First-principles data

ilmenite-type LiNbO3 (R-3), (10-11) surface, 13.0 Å film / DFT (PBE) / average nearest-neighbor distance: 1.904 angstrom / slab thickness between the outermost nuclei: 12.33 angstrom / closest atom–atom distance: 1.769 angstrom
ordered Cd0.5Hg0.5Se (#156), (11-20) surface plane, 8.7 Å film / DFT (PBEsol) / average nearest-neighbor distance: 2.592 angstrom / slab thickness between the outermost nuclei: 6.892 angstrom / closest atom–atom distance: 2.566 angstrom
PdPtSbI (P3m1), (11-20) surface, 6.3 Å film / DFT (PBE) / average nearest-neighbor distance: 2.694 angstrom / slab thickness between the outermost nuclei: 4.605 angstrom / closest atom–atom distance: 2.615 angstrom
TiNiSi (#216), (110) surface plane, 7.8 Å film / DFT (PBEsol) / average nearest-neighbor distance: 2.314 angstrom / slab thickness between the outermost nuclei: 5.849 angstrom / closest atom–atom distance: 2.276 angstrom
MgZnO2 (Cmmm), (100) surface, 15.7 Å film / DFT (PBE) / average nearest-neighbor distance: 1.943 angstrom / slab thickness between the outermost nuclei: 14.73 angstrom / closest atom–atom distance: 1.911 angstrom
HfZrTiN3 (#44), (010) surface plane, 4.4 Å film / DFT (PBEsol) / average nearest-neighbor distance: 2.141 angstrom / slab thickness between the outermost nuclei: 2.436 angstrom / closest atom–atom distance: 2.106 angstrom
YN (#225), (001) surface plane, 14.5 Å film / DFT-LDA / average nearest-neighbor distance: 2.338 angstrom / slab thickness between the outermost nuclei: 11.91 angstrom / closest atom–atom distance: 2.297 angstrom
HgZnSSe (#156), (11-20) surface plane, 4.0 Å film / DFT (PBEsol) / average nearest-neighbor distance: 2.338 angstrom / slab thickness between the outermost nuclei: 2.810 angstrom / closest atom–atom distance: 2.244 angstrom
Ti5VC6 (#12), (010) surface plane, 4.5 Å film / DFT (PBEsol) / average nearest-neighbor distance: 2.078 angstrom / slab thickness between the outermost nuclei: 2.984 angstrom / closest atom–atom distance: 2.057 angstrom
ZnCl2 (#166), freestanding sheet, 3 layers / rev-vdW-DF2 / average nearest-neighbor distance: 2.472 angstrom / thickness between the outermost atoms: 14.42 angstrom / average spacing between adjacent layers: 5.833 angstrom
AgO4I (#88), (001) surface plane, 8.8 Å film / DFT (PBEsol) / average nearest-neighbor distance: 1.899 angstrom / slab thickness between the outermost nuclei: 7.926 angstrom / closest atom–atom distance: 1.791 angstrom
Bi2Sb2Se3Te3 (C2/m), (010) surface, 6.3 Å film / DFT (PBEsol) / average nearest-neighbor distance: 2.739 angstrom / slab thickness between the outermost nuclei: 4.321 angstrom / closest atom–atom distance: 2.487 angstrom